Simulation summary

1. Ca1 O6 Se1 Sn1 (No. 149): SevenNet-l3i5 (machine-learned potential) lowest zone-center optical phonon frequency (negative if imaginary) 122.0 cm^-1